Simulation summary

Calculations on LiPt (P-6m2) with PBEsol + Boltzmann transport (remark: the same calculation in r2SCAN missed its lab check) yield an electron mean free path in the a direction at 295 K, as the ρλ product over the electron-phonon resistivity of 21.1 nm, an EMFP at 295 K, ∥ c (ρλ product / phonon-limited resistivity) of 25.9 nm, a current-weighted electron mean free path along the a axis at 295 K of 22.4 nm and a current-weighted electron mean free path along the c axis at 295 K of 27.1 nm. Calculations on diamond (Fd-3m) with N on 0.781% of the C sites (1.4×10²¹ cm⁻³) (periodic array of neutral dopants, at the undoped r2SCAN lattice, site symmetry 3m, no spin-orbit coupling) with HSE06 on r2SCAN geometries (remark: not checked against measurements) yield a minority-spin VB edge shift (doped − undoped), lowest split level of -0.047 eV, a spectral weight of the lowest minority-spin level formed by the splitting of the top of the valence band of 66 %, a ΔE_VBM (doped − undoped, 2nd-lowest sublevel, minority spin) of 0.110 eV and a spectral weight of the second-lowest-energy component of the split valence band maximum in the minority-spin channel of 31 %. Calculations on the band of the bend of OH bonded to Si (the highest in wavenumber of 4 such; one mode per cell) at the reacting site before the step O-H* + HfCl4 → O-HfCl3* + HCl on amorphous SiO2 with 4.1 OH/nm² (supercell cross-section 1.5 nm²) with GGA-PBEsol (remark: such values missed their lab check in r2SCAN+rVV10; one small patch, and a learned potential made the glass) yield a harmonic vibrational frequency of 1122 1/cm. With HSE06 on r2SCAN+rVV10 geometries, we obtain for a slab model of the monoclinic ZrO2 (010) surface (P21/c, free-standing, 7 cation layers) (no adsorbates) (remark: not checked against measurements; the k-mesh can miss a band edge) a mean electron affinity χ of the two faces, referenced to the bulk conduction band minimum of 3.60 eV.